First-principles data

Within r²SCAN ΔSCF on r²SCAN+rVV10 geometries, an N atom (in C6H17N2Si; bonded to 2 C and Si, and to Si of the surface; N-C 1.49 to 1.50 Å, N-Si 2.14 Å, N-surface Si 1.80 Å) of reacted SiMe2(NMe2)2 (split into C6H17N2Si (on N and Si) and H (on N)) on bare β-Si<sub>3</sub>N<sub>4</sub> (0001) surface (coverage 0.67 per nm²) (remark: its lab check passed, but had no case like this; the surface is metastable, as it has a lower form; other products may be lower) is found to have a core-level N 1s binding energy (from the vacuum level of the adsorbate-free surface, calibrated to one measured line) of 405.11 eV, a core-level N 1s binding-energy shift (relative to the substrate's own line) of 2.47 eV, an initial-state part of the N 1s shift (relative to the substrate's own line) of 2.28 eV and a final-state (screening) part of the N 1s shift (relative to the substrate's own line) of 0.19 eV. An N atom (bonded to 2 C and Sn; N-C 1.44 to 1.45 Å, N-Sn 2.08 Å) of intact adsorbed Sn(NMe2)4 on hydroxylated monoclinic HfO2(-111), with 2.3 terminal OH and 2.3 bridging OH per nm² (coverage 0.76 per nm²) was studied in HSE06 ΔSCF on r²SCAN+rVV10 geometries (remark: its lab check passed, but had no case like this; at best metastable, as a reacted form is lower), where its core-level N 1s binding energy (from the vacuum level of the adsorbate-free surface, calibrated to one measured line) equals 402.39 eV. An N atom (bonded to 2 C and Si, and to Zr of the surface; one of 2 alike) of intact adsorbed SiH(NMe2)3 on clean (-111) face of ZrO<sub>2</sub> in the monoclinic phase (coverage 0.75 per nm²) was studied in r²SCAN ΔSCF on r²SCAN+rVV10 geometries (remark: its lab check passed, but had no case like this), where its core-level N 1s binding energy (from the vacuum level of the adsorbate-free surface, calibrated to one measured line) equals 402.93 eV. Within RPBE ΔSCF on r²SCAN+rVV10 geometries, an N atom (in NH2; bonded to 2 H, and to 2 W of the surface; one of 2 alike) of the adsorbed product of the step N2H4 → NH2* + NH2* (N2H4 dissociates at its N-N bond) on bare W(110) (coverage 0.88 per nm²) (remark: its lab check passed, but had no case like this; the product may have lower forms) is found to have a core-level N 1s binding energy (from the Fermi level, calibrated to one measured line) of 398.31 eV.